DFT results

- gaseous Ti(SiMe3)(OMe)3⁻, doublet, anion of: trimethoxo(trimethylsilyl)titanium: ωB97X-D3(BJ) Ti partial atomic charge (Hirshfeld) 0.39 e, Hirshfeld charge of the Si(CH3)3 ligand -0.39 e, q_min (Hirshfeld, one OMe ligand) -0.37 e, highest charge on one methoxido ligand from Hirshfeld population analysis -0.32 e, unpaired spin population on titanium from Hirshfeld analysis 0.89, Hirshfeld spin population of the SiMe3 ligand 0.04